Crystal & Symmetry & System & Theory & Remark & Result \\
\hline
orthorhombic ZnSiN2 & Pna21 & (010) surface, 9.4 Å film & HSE06@PBE & - & calculated smallest direct gap 4.173 eV \\
Ti2CN & P4/mmm & neutral Ti vacancy (next to 4 C and 2 N), 32-atom cell, from the pure elements & DFT-LDA & doubtful: it includes the strain energy of another functional's geometry & formation energy 7.2 eV \\